{"formula": "Bi3 O1 Se3", "sg": "P6₃/m", "case": "neutral Bi-site vacancy, supercell size: 28 atoms", "xc": "DFT-r2SCAN", "average displacement of first-nearest-neighbor atoms away from the defect site [Å]": 0.021, "largest displacement magnitude among host-lattice atoms [Å]": 0.189}
{"formula": "LaPt3Al2", "sg": "Cmcm", "case": "neutral La-on-Al antisite, 24-atom cell", "xc": "DFT-r2SCAN", "average displacement of first-nearest-neighbor atoms away from the defect site [Å]": 0.149, "largest displacement magnitude among host-lattice atoms [Å]": 0.911}
{"formula": "Ag1 Ir3 Sc4", "sg": "R-3m", "case": "neutral Sc-site vacancy (next to 3 Ag, 5 Ir and 6 Sc), supercell size: 32 atoms", "xc": "DFT-r2SCAN", "average displacement of first-nearest-neighbor atoms away from the defect site [Å]": -0.155, "largest displacement magnitude among host-lattice atoms [Å]": 0.928}
{"formula": "Ba4SnP", "sg": "P4/mmm", "case": "neutral P-on-Sn antisite, 24-atom cell", "xc": "DFT-r2SCAN", "average displacement of first-nearest-neighbor atoms away from the defect site [Å]": -0.116, "largest displacement magnitude among host-lattice atoms [Å]": 0.116}